DFT results

Within r2SCAN molecular dynamics, the recoil ejection of I from the surface of clean Cu(111) surface after addition of 6.1 I/nm² (kick along the outward normal to the I atom, which has 3 I-Cu bonds to the surface and is outermost, 0.66 nm² cell at 0 K, one trajectory after a recoil of 3.1 eV) (remark: may be off, as the trajectory didn't conserve energy well) is found to have a force pulling the I back (at 24.77 fs) of 1.44 eV/Å, a force pulling the I back (at 53.92 fs) of 1.30 eV/Å, a force pulling the I back (at 88.52 fs) of 1.03 eV/Å, a force pulling the I back (at 124.4 fs) of 0.75 eV/Å, a force pulling the I back (at 178.2 fs) of 0.45 eV/Å and a force pulling the I back (at 237.99 fs) of 0.25 eV/Å.